Calculated properties

Calculations on ordered Hf0.75Ti0.25O2 in Amm2 (on the lattice of Hf3ZrO8) with r2SCAN meta-GGA (remark: doubtful) yield a hole effective mass mh* harmonically averaged over directions of 1.565 m_0.
With DFT (PBE), we obtain for a sheet of MoSTe (remark: doubtful) a VBM depth below vacuum of 4.41 eV.
With DFT (PBE), we obtain for MgCo6As3P in P-6m2 a formation energy of -0.40 eV atom⁻¹.
With DFT (PBE), we obtain for ZnSiN2 in P-6m2 a lowest optical phonon frequency at Γ (imaginary shown as negative) of -479.1 cm-1.
With DFT (PBE), we obtain for TaMo in Cmmm (on the lattice of WMo) (remark: without LO-TO splitting) an ω_max(Γ) of 241 cm-1.
With DFT (PBEsol), we obtain for Pb3SnTi2O9 in Cmmm a hole effective mass mh* harmonically averaged over directions of 0.491 m_0.
With DFT (PBE), we obtain for CoPdSi2 in P21 (+1.6% biaxial strain in the (001) plane) a longest Co–X distance (X = first-shell neighbor) of 2.941 Å and a (001) out-of-plane strain of -1.896 %.
With DFT (PBEsol), we obtain for ordered NiGe0.125Si0.875 in Cm a lattice constant a of 11.12 Å, a unit-cell edge length b of 6.688 Å, a cell parameter along the c axis of 5.156 Å, a theoretical density of 6.398 g/cm3, a mean nearest-neighbour (NN) spacing of 2.272 Å and an angle β between the conventional lattice vectors a and c of 90.05 °.
With DFT (PBE), we obtain for anti-Ruddlesden–Popper Ca4Bi2O (remark: without LO-TO splitting) an ω_max(Γ) of 296 cm-1.
With r2SCAN meta-GGA, we obtain for ordered Mg0.25Zn0.75O in Pc a lattice constant a of 6.119 Å, a unit-cell edge length b of 5.622 Å, a cell parameter along the c axis of 6.136 Å, a theoretical density of 4.982 g/cm3, a mean nearest-neighbour (NN) spacing of 1.966 Å and an angle β between the conventional lattice vectors a and c of 116.1 °.
With DFT (PBE), we obtain for CoPt in Pm-3m a net spin moment of 1.17 μ_B/atom. Experimentally, CoPt (tetragonal, P4/mmm) has a saturation moment per atom of 1.18 μB (low temperature).
Calculations on Ge4S2TeSe in Pm with HSEsol yield a theoretical min. direct gap of 1.204 eV.
With DFT (PBE), we obtain for ScNbTe3 in R-3 a formation energy of -0.74 eV atom⁻¹.
With SevenNet-0 (machine-learned potential), we obtain for BaCaZr2O6 in Amm2 (remark: without LO-TO splitting) an ω_max(Γ) of 751 cm-1.
With r2SCAN meta-GGA, we obtain for CaZrO3 in Pnma an electron effective mass m* of 0.79 m_0.
With DFT (PBE), we obtain for Ta3SbS10 in P4mm a formation energy of -0.32 eV atom⁻¹.